Computed values

crystal & space group & functional & formation energy referenced to the C2/m phases of ZrTiO$_4$ and HfTiO$_4$ [meV/atom] \\
\hline
monoclinic Ti$_2$ZrHfO$_8$ & Cm & GGA-PBEsol & 0.339 \\